* Ag4LaCa2Ba in R-3m, Sr_Ba, 1 in 4: SOGGA DOS near E_F (about ±0.4 eV) 0.713 states/eV per atom